HSE06+D3 predicts that K1 Mg2 Sb1 Te1 in Pnma has a net magnetization of 0.00 μB/atom.